Cu₃NbS₄(110) with an Y₃Ge₄(001) overlayer
functional: r2SCAN+rVV10
interface dipole potential step ΔV: -2.87 eV

Bi2Te2Se on HfNBr
functional: r2SCAN+rVV10
potential step due to the interface dipole: 0.085 eV

RbO(001) with a Bi₂O₂Se(103) overlayer
functional: r2SCAN+rVV10
interface dipole potential step ΔV: 2.70 eV

Rb₂Se₃(010) with a BaSrTi₂O₆(110) [perovskite (100)] overlayer
functional: r2SCAN+rVV10
interface dipole potential step ΔV: 1.96 eV

Im-3m Fe(110) on Cmc21 Si2N2O(100)
functional: r2SCAN+rVV10
interface dipole potential step ΔV: -0.21 eV

rhombohedral InSe(0001) with a CaGa₂As₂(202̄5) overlayer
functional: r2SCAN+rVV10
interface dipole potential step ΔV: -0.87 eV

InF₃(101̄4) with an AlSb(110) overlayer
functional: r2SCAN+rVV10
interface dipole potential step ΔV: -0.38 eV

RbI(110) with a Ti₂C(110) overlayer
functional: r2SCAN+rVV10
interface dipole potential step ΔV: 1.65 eV

AgLaOS(001) with a FeAs₂(101) overlayer
functional: r2SCAN+rVV10
interface dipole potential step ΔV: -0.56 eV

SiO₂(100) [I4̄2d] with a La₁₀Si₈O₃(101̄0) overlayer
functional: r2SCAN+rVV10
interface dipole potential step ΔV: -1.29 eV

Ag₂ZnSiO₄(010) with a Bi₂O₂Se(112) overlayer
functional: r2SCAN+rVV10
interface dipole potential step ΔV: -0.84 eV

ZnGa₂O₄(100) with a BaO₂(001) overlayer
functional: r2SCAN+rVV10
interface dipole potential step ΔV: -0.89 eV